Within DFT (r2SCAN), an O atom (bonded to 3 In and 1 Zn; 2.97 Å from the defect) at interstitial H (charge -1; as H on metal; nearest metals Zn at 1.9 Å, In at 1.9 Å, Zn at 1.9 Å, Zn at 3.2 Å and Zn at 3.2 Å) in amorphous In-Zn oxide (In:Zn = 1:2) (remark: such values missed their lab check; a learned potential made the glass; usually not the lowest form at this charge; includes a lasting rearrangement of the glass) is found to have a quadrupole coupling C_Q of ¹⁷O of 3.51 MHz and a field-gradient asymmetry η of 0.75. Within HSE06 on r2SCAN geometries, an O atom (bonded to 2 In and 2 Zn; to 3 In and 1 Zn without the defect; 3.34 Å from the defect) at an O vacancy (charge 0; the missing O was bonded to 4 In; nearest metals In at 1.8 Å, In at 2.0 Å, In at 2.4 Å, In at 2.7 Å and In at 3.9 Å) in a-In–Ga–Zn–O with cation ratio In:Ga:Zn = 10:1:1 (remark: such values missed their lab check; a learned potential made the glass) is found to have a quadrupole coupling C_Q of ¹⁷O of -2.78 MHz. Within LAK on r2SCAN geometries, an O atom (bonded to 3 In and 1 Ga; to 2 In and 1 Ga without the defect; 2.82 Å from the defect) at an O vacancy holding one H (charge +1; as H on metal; the missing O was bonded to 2 In and 2 Ga; nearest metals In at 1.9 Å, Ga at 2.0 Å, In at 2.1 Å, Ga at 2.9 Å and Ga at 3.6 Å) in amorphous In-Ga-O with In:Ga = 2:1 (remark: such values missed their lab check; a learned potential made the glass; includes a lasting rearrangement of the glass) is found to have a quadrupole coupling C_Q of ¹⁷O of -3.17 MHz. An O atom (bonded to 2 In and 1 Zn; 3.32 Å from the defect) at an O vacancy holding one H (charge +1; as H on metal; the missing O was bonded to 2 In and 1 Ga; nearest metals Ga at 1.9 Å, In at 2.3 Å, In at 2.3 Å, Zn at 3.0 Å and In at 3.7 Å) in a-In–Ga–Zn–O with cation ratio In:Ga:Zn = 1:2:1 was studied in DFT (r2SCAN) (remark: such values missed their lab check; a learned potential made the glass), where its quadrupole coupling C_Q of ¹⁷O equals -4.87 MHz and its field-gradient asymmetry η equals 0.46. An O atom (bonded to 2 Ga and 1 Zn; 3.01 Å from the defect) at interstitial H (charge -1; as H on metal; nearest metals Zn at 1.6 Å, Zn at 1.8 Å, Ga at 3.2 Å, Ga at 3.4 Å and Zn at 3.5 Å) in amorphous Ga-Zn-O with Ga:Zn = 1:2 was studied in HSE06 on r2SCAN geometries (remark: such values missed their lab check; a learned potential made the glass; usually not the lowest form at this charge; includes a lasting rearrangement of the glass), where its quadrupole coupling C_Q of ¹⁷O equals 5.14 MHz. An O atom (bonded to 4 Zn at 1.92 to 2.07 Å) in amorphous Ga-Zn-O with Ga:Zn = 1:5 (pristine structure from quench run 3) was studied in r2SCAN with semicore states (remark: such values missed their lab check; a learned potential made the glass), where its quadrupole coupling C_Q of ¹⁷O equals 3.46 MHz. Within LAK on r2SCAN geometries, an O atom (bonded to 2 In, 1 Ga and 1 Zn; 3.96 Å from the defect) at an O vacancy (charge 0; the missing O was bonded to 1 In and 2 Ga; nearest metals In at 1.5 Å, Ga at 1.6 Å, Ga at 2.4 Å, Zn at 2.7 Å and In at 3.4 Å) in amorphous In-Ga-Zn oxide (In:Ga:Zn = 3:1:1) (remark: such values missed their lab check; a learned potential made the glass; the sign means little, as η is near 1) is found to have a quadrupole coupling C_Q of ¹⁷O of 2.67 MHz. An O atom (bonded to 3 In and 1 Ga; 2.77 Å from the defect) at an O vacancy with one H 3.0 Å away (charge +1; as H on metal; the missing O was bonded to 2 In and 2 Ga; the metals nearest to the vacant site are In at 2.2 Å, Ga at 2.4 Å, Ga at 2.4 Å, In at 2.8 Å and Ga at 3.4 Å) in amorphous In-Ga oxide (In:Ga = 1:1) was studied in HSE06 on r2SCAN geometries (remark: such values missed their lab check; a learned potential made the glass), where its quadrupole coupling C_Q of ¹⁷O equals 2.57 MHz. An O atom (bonded to 2 Ga and 2 Zn; 2.51 Å from the defect) at interstitial H (charge +1; as a hydroxyl; nearest metals Ga at 2.3 Å, Ga at 2.4 Å, Ga at 2.6 Å, Zn at 2.6 Å and Ga at 3.1 Å) in amorphous Ga-Zn-O with Ga:Zn = 5:1 was studied in LAK on r2SCAN geometries (remark: such values missed their lab check; a learned potential made the glass), where its quadrupole coupling C_Q of ¹⁷O equals -3.20 MHz. Within LAK on r2SCAN geometries, an O atom (bonded to 2 In and 2 Zn; 2.90 Å from the defect) at an O vacancy (charge 0; the missing O was bonded to 4 In; nearest metals In at 1.4 Å, In at 2.0 Å, In at 2.4 Å, In at 2.8 Å and Zn at 3.7 Å) in amorphous In-Zn-O with In:Zn = 2:1 (remark: such values missed their lab check; a learned potential made the glass) is found to have a quadrupole coupling C_Q of ¹⁷O of 3.78 MHz. An O atom (bonded to 2 In and 1 Ga; 3.07 Å from the defect) at interstitial H (charge -1; as H on metal; nearest metals In at 1.8 Å, In at 2.0 Å, Zn at 2.4 Å, Zn at 2.7 Å and In at 3.2 Å) in a-In–Ga–Zn–O with cation ratio In:Ga:Zn = 2:1:2 was studied in DFT (r2SCAN) (remark: such values missed their lab check; a learned potential made the glass; usually not the lowest form at this charge), where its quadrupole coupling C_Q of ¹⁷O equals 4.17 MHz and its field-gradient asymmetry η equals 0.17. Within HSE06 on r2SCAN geometries, an O atom (bonded to 2 Ga and 1 Zn; 2.82 Å from the defect) at interstitial H (charge -1; as a hydroxyl; nearest metals Zn at 2.4 Å, Zn at 2.5 Å, Ga at 2.6 Å, Ga at 2.8 Å and Zn at 3.0 Å) in amorphous Ga-Zn oxide (Ga:Zn = 1:1) (remark: such values missed their lab check; a learned potential made the glass; metals trap two of the electrons; includes a lasting rearrangement of the glass) is found to have a quadrupole coupling C_Q of ¹⁷O of 4.96 MHz. Within LAK on r2SCAN geometries, an O atom (bonded to 1 In and 2 Zn; 1.98 Å from the defect) at interstitial H (charge -1; as a hydroxyl; nearest metals Zn at 2.5 Å, In at 2.6 Å, In at 2.8 Å, Zn at 2.8 Å and In at 3.5 Å) in amorphous In-Zn-O with In:Zn = 1:1 (remark: such values missed their lab check; a learned potential made the glass; it may ionize in a larger cell; metals trap two of the electrons, and in HSE06 such forms are almost never as stable as charge +1; includes a lasting rearrangement of the glass) is found to have a quadrupole coupling C_Q of ¹⁷O of 3.11 MHz. An O atom (bonded to 3 In and 1 Ga; 3.18 Å from the defect) at an O vacancy (charge +2; the missing O was bonded to 2 In and 1 Ga; nearest metals In at 2.3 Å, Ga at 2.3 Å, In at 2.4 Å, Ga at 3.2 Å and In at 3.4 Å) in amorphous In-Ga-O with In:Ga = 3:1 was studied in DFT (r2SCAN) (remark: such values missed their lab check; a learned potential made the glass; includes a lasting rearrangement of the glass), where its quadrupole coupling C_Q of ¹⁷O equals 1.84 MHz and its field-gradient asymmetry η equals 0.61. An O atom (bonded to 3 Ga; 3.70 Å from the defect) at interstitial H (charge -1; as a hydroxyl; nearest metals Ga at 2.4 Å, Ga at 2.6 Å, Ga at 2.6 Å, Ga at 2.7 Å and Ga at 2.8 Å) in amorphous Ga2O3 was studied in LAK on r2SCAN geometries (remark: such values missed their lab check; a learned potential made the glass; metals trap two of the electrons; includes a lasting rearrangement of the glass), where its quadrupole coupling C_Q of ¹⁷O equals 7.19 MHz. An O atom (bonded to 4 In at 2.07 to 2.17 Å) in a-In<sub>2</sub>O<sub>3</sub> (pristine structure from quench run 5) was studied in LAK on r2SCAN geometries (remark: such values missed their lab check; a learned potential made the glass), where its quadrupole coupling C_Q of ¹⁷O equals 2.16 MHz. An O atom (bonded to 1 In and 3 Zn; 3.27 Å from the defect) at an O vacancy (charge +2; the missing O was bonded to 1 In and 3 Zn; nearest metals Zn at 2.2 Å, In at 2.3 Å, Zn at 2.3 Å, Zn at 2.9 Å and Zn at 3.7 Å) in a-In–Ga–Zn–O with cation ratio In:Ga:Zn = 5:1:6 was studied in HSE06 on r2SCAN geometries (remark: such values missed their lab check; a learned potential made the glass; includes a lasting rearrangement of the glass), where its quadrupole coupling C_Q of ¹⁷O equals -2.39 MHz. Within DFT (r2SCAN), an O atom (bonded to 1 Ga and 2 Zn; 3.69 Å from the defect) at an O vacancy holding two H (charge +2; as one H on metal and a hydroxyl; the missing O was bonded to 3 Ga and 1 Zn; nearest metals Ga at 1.8 Å, Ga at 2.0 Å, Ga at 2.4 Å, Zn at 2.7 Å and Ga at 3.5 Å) in a-In–Ga–Zn–O with cation ratio In:Ga:Zn = 1:4:1 (remark: such values missed their lab check; a learned potential made the glass) is found to have a quadrupole coupling C_Q of ¹⁷O of 5.41 MHz and a field-gradient asymmetry η of 0.57. An O atom (bonded to 2 In and 2 Ga; 3.01 Å from the defect) at an O vacancy holding one H (charge +1; as H on metal; the missing O was bonded to 3 Ga; nearest metals Ga at 1.9 Å, Ga at 2.3 Å, Ga at 2.7 Å, Ga at 2.9 Å and Ga at 2.9 Å) in amorphous In-Ga-O with In:Ga = 1:2 was studied in HSE06 on r2SCAN geometries (remark: such values missed their lab check; a learned potential made the glass), where its quadrupole coupling C_Q of ¹⁷O equals 4.09 MHz. An O atom (bonded to 1 Ga and 3 Zn; 2.56 Å from the defect) at interstitial H (charge -1; as a hydroxyl; nearest metals Zn at 2.4 Å, Zn at 2.4 Å, Zn at 2.4 Å, Ga at 2.6 Å and In at 2.7 Å) in a-In–Ga–Zn–O with cation ratio In:Ga:Zn = 1:3:2 was studied in DFT (r2SCAN) (remark: such values missed their lab check; a learned potential made the glass; metals trap two of the electrons, and in HSE06 such forms are almost never as stable as charge +1; includes a lasting rearrangement of the glass), where its quadrupole coupling C_Q of ¹⁷O equals -3.29 MHz and its field-gradient asymmetry η equals 0.18. An O atom (bonded to 2 In and 2 Ga; to 1 In and 2 Ga without the defect; 3.77 Å from the defect) at an O vacancy holding two H (charge 0; as two H on metals; the missing O was bonded to 2 In and 2 Zn; nearest metals In at 2.1 Å, Zn at 2.3 Å, In at 2.4 Å, Zn at 2.6 Å and Zn at 3.7 Å) in a-In–Ga–Zn–O with cation ratio In:Ga:Zn = 5:1:3 was studied in HSE06 on r2SCAN geometries (remark: such values missed their lab check; a learned potential made the glass), where its quadrupole coupling C_Q of ¹⁷O equals 4.38 MHz. Within HSE06 on r2SCAN geometries, an O atom (bonded to 3 Ga; 3.59 Å from the defect) at interstitial H (charge +1; as a hydroxyl; nearest metals Ga at 2.3 Å, Ga at 2.5 Å, In at 2.5 Å, Ga at 2.6 Å and Ga at 3.0 Å) in amorphous In-Ga-O with In:Ga = 1:5 (remark: such values missed their lab check; a learned potential made the glass) is found to have a quadrupole coupling C_Q of ¹⁷O of 5.25 MHz. An O atom (bonded to 1 In, 2 Ga and 1 Zn; 3.08 Å from the defect) at interstitial H (charge +1; as a hydroxyl; nearest metals Ga at 2.3 Å, In at 2.6 Å, In at 2.8 Å, Ga at 3.1 Å and In at 3.2 Å) in amorphous In-Ga-Zn oxide (In:Ga:Zn = 2:1:1) was studied in HSE06 on r2SCAN geometries (remark: such values missed their lab check; a learned potential made the glass; includes a lasting rearrangement of the glass), where its quadrupole coupling C_Q of ¹⁷O equals -3.17 MHz. An O atom (bonded to 1 In, 1 Ga and 1 Zn; 3.15 Å from the defect) at interstitial H (charge -1; as H on metal; nearest metals Zn at 1.7 Å, Ga at 1.9 Å, Ga at 2.8 Å, In at 2.8 Å and Zn at 2.9 Å) in a-In–Ga–Zn–O with cation ratio In:Ga:Zn = 1:3:6 was studied in LAK on r2SCAN geometries (remark: such values missed their lab check; a learned potential made the glass; usually not the lowest form at this charge), where its quadrupole coupling C_Q of ¹⁷O equals 4.87 MHz.